Calculated properties

When an In atom (with a share of the trapped electrons; neighbours O at 2.14, 2.19 and 2.25 Å; nearest metal In at 2.97 Å; 1.51 Å from the defect) at an O vacancy (charge 0; the missing O was bonded to 3 In and 1 Ga; nearest metals In at 1.5 Å, In at 2.1 Å, Ga at 2.5 Å, In at 2.8 Å and Ga at 3.5 Å) in glassy InGaZnO₄ is calculated with HSE06 ΔSCF on r2SCAN geometries (remark: not checked against measurements; a learned potential made the glass), the core-level In 3d binding-energy shift (relative to its element's mean in the defect-free film) is -0.63 eV.